Simulation summary

The (10-10) face of trigonal Cr₂Al in P-3m1, #164 (14.1 Å film) was studied in HSE06, where its computed bandgap equals 0.00 eV.
Hf substituting for La (next to 8 Ag and 6 La) in La5Ag3 in P4/mmm (1 in 20) was studied in r2SCAN+SOC, where its N(E) within ~0.4 eV of EF equals 1.129 states/eV per atom.
Sn substituting for Ga (Sn_Ga) in trigonal In₃GaAs₄ in P3m1, #156 (1 in 4) was studied in HSE03, where its computed E_LUMO − E_HOMO equals 0.000 eV.
Within r2SCAN, Fe substituting for Nb (Fe_Nb) in hexagonal WNbS₄ in P-6m2, #187 (1 in 4) (remark: doubtful: it includes the strain energy of another functional's geometry) is found to have a substitutional energy of 2.29 eV.
tetragonal Hf₃Ni₂Zn in P4/mmm, #123 was studied in PBEsol, where its computed bandgap equals 0.00 eV.
Within r2SCAN+D4+SOC, the (11-20) face of rhombohedral Ba₃Au in R-3m, #166 (13.8 Å film) is found to have an electron work function of 2.37 eV.
Within HSE06, the (001) face of triclinic Sr₂CrN₃ in P-1, #2 (6.0 Å film) is found to have an average nearest-neighbor distance ⟨dNN⟩ of 1.987 Å, a slab thickness d between the centres of the outermost atoms of 4.791 Å and a minimum nearest-neighbour distance of 1.643 Å.
The (100) surface of LaNiSiN in P4/nmm (9.5 Å film) was studied in r2SCAN+rVV10, where its N(E) within ~0.2 eV of EF equals 0.502 states/eV per atom.
tetragonal V₂Cr₃ in I4/mmm, #139 was studied in r2SCAN, where its N(E) within ~0.4 eV of EF equals 0.744 states/eV per atom.
Within PET-MAD-S 1.6 (machine-learned potential), orthorhombic Ta₄Nb₃VW₄Mo₄ in Amm2, #38 is found to have a bulk modulus K of 172 GPa.
The (101) face of tetragonal VW₄Si₃ in I4/mcm, #140 (8.6 Å film) was studied in PBEsol, where its N(E) within ~0.2 eV of EF equals 0.747 states/eV per atom.
The (11-20) face of hexagonal Ba₃SnN in P6₃/mmc, #194 (7.6 Å film) was studied in HSE06, where its electron work function equals 2.14 eV.